Simulation summary

We ran rev-vdW-DF2 on r²SCAN+rVV10 geometries on the reaction Si-O + NH3 → Si-NH2 + H-O of one molecule with one Si-O bond in low-density amorphous SiO2 (at one 1.63 Å bond picked for a low transition state, with the attacked Si bonded to 4 O, and the leaving O to 2 Si at an angle of 125° to the bond) (remark: not checked against measurements; the glass is a bond-switching model) and found that its energy of the molecule beside the bond before it reacts (relative to the free gas and the empty glass) is -0.82 eV.
We ran harmonic transition-state theory on r²SCAN+rVV10//rev-vdW-DF2 on the reaction Ir(C2H4)2(acac)* → Ir(C2H4)2* + acac* on Ir(211) precovered with 7.7 NH per nm² (1.82 nm² cell, acac: acetylacetonate) (remark: the same calculation in rev-vdW-DF2 missed its lab check on clean surfaces' barriers; the barrier may be far too high, as the path may not begin at the reactant's lowest pose; DFT didn't follow the whole path; may be too fast, as any rise to the separated fragments isn't counted) and found that its log10 of the forward rate constant in s⁻¹ (200 °C) is 4.0, its log10 of the forward rate constant in s⁻¹ (300 °C) is 5.2, its log10 of the forward rate constant in s⁻¹ (400 °C) is 6.1 and its log10 of the reaction probability per collision from the gas (300 °C, if the layer doesn't block it) is 0.0.
When interstitial hydrogen near the interfaces of SiO2 with the two polar faces of GaN (1.6 Å into the amorphous SiO2 from interface 1, the Ga face, (0001), of GaN against SiO2, bonded to 1 O at charge +1, bonded to 1 Ga at charge -1) is calculated with TASK (remark: one site in one model; shallow levels aren't counted), the stable charge with the Fermi level at the VBM of GaN is 1 e and the stable charge with the Fermi level at the CBM of GaN is -1 e.
We ran r²SCAN molecular dynamics on one impact of a neutral 35 eV Ar atom on bare TiN(100) (incident along the normal, aimed at a point 0.1 Å from the highest Ti atom, on a line that passes 0.10 Å from Ti 0.2 Å below the top and 0.10 Å from N 2.2 Å below the top, slab at 0 K, depths below the host's highest atom, negative above it) (remark: one trajectory, not a mean) and found that its kinetic energy of the projectile (at 37.7 fs) is 2.19 eV, its kinetic energy of the projectile (at 55.4 fs) is 3.27 eV, its kinetic energy of the projectile (at 71.8 fs) is 3.54 eV, its kinetic energy of the projectile (at 88.1 fs) is 3.59 eV, its kinetic energy of the projectile (at 104.8 fs) is 3.57 eV and its kinetic energy of the projectile (at 119.7 fs) is 3.56 eV.
We ran HSE06 on r²SCAN geometries on a Zn atom (bonded to 4 O at 1.92 to 2.01 Å) in amorphous Ga-Zn-O with Ga:Zn = 1:2 (defect-free, quenched sample 7) (remark: such values missed their lab check; a learned potential made the glass; the sign means little, as η is near 1) and found that its quadrupole coupling C_Q of ⁶⁷Zn is -15.5 MHz.
When an O atom (bonded to 1 In and 3 Zn; 3.25 Å from the defect) at an O vacancy (charge +2; the missing O was bonded to 1 In and 3 Zn; nearest metals Zn at 2.3 Å, Zn at 2.3 Å, Zn at 2.5 Å, In at 2.5 Å and Zn at 3.1 Å) in amorphous In-Zn-O with In:Zn = 1:3 is calculated with HSE06 on r²SCAN geometries (remark: such values missed their lab check; a learned potential made the glass; includes a lasting rearrangement of the glass), the quadrupole coupling C_Q of ¹⁷O is 2.37 MHz.
We ran rev-vdW-DF2 on CoCl2 on N(CH3)2-covered, Si-terminated CoSi2(111) (N(CH3)2 coverage 3.6 nm⁻²) (1.12 nm² cell) (remark: this method missed its lab check on clean surfaces) and found that its adsorption energy (negative if bound) is -3.43 eV and its change in adsorption energy from the clean surface (positive if weaker) is 0.13 eV.
We ran G0W0@ωB97X-D3(BJ)//ωB97X-D3(BJ) on gaseous SbCl2(NMe2) (name: dichloro(dimethylamido)antimony) (remark: not checked against measurements) and found that its binding energy of occupied level 2 (counted from the highest, with levels of like energy grouped) is 10.2 eV, its binding energy of occupied level 3 (counted from the highest, with levels of like energy grouped) is 11.2 eV, its binding energy of occupied level 4 (counted from the highest, with levels of like energy grouped) is 11.7 eV, its binding energy of occupied level 5 (counted from the highest, with levels of like energy grouped) is 12.3 eV, its binding energy of occupied level 6 (counted from the highest, with levels of like energy grouped) is 13.0 eV and its binding energy of occupied level 7 (counted from the highest, with levels of like energy grouped) is 13.4 eV.